| compound | space group | system | theory | remark | isotropic hyperfine parameter a(⁶⁹Ga) [MHz] | dipolar hyperfine coupling T(⁶⁹Ga) (A∥ = A$_{iso}$ + 2T) [MHz] |
|---|---|---|---|---|---|---|
| wurtzite GaN | No. 186 | Sb-for-N substitution (Sb$_{N}$), charge +2, spin 1, about C1 symmetry, nucleus: Ga with 3 N at 1.89 to 1.90 Å and 1 Sb at 2.51 Å, 2.51 Å from the atom with the most spin | DD-PBE0 on HSE06 geometries | the ground state is unsure; the isotropic part lacks core polarization | -55.1 | 18.9 |